Simulation summary

formula, space group, theory, energy above hull [meV/atom], density [g/cm³]
NiCl3, P312, r2SCAN+U+rVV10, 140, 3.26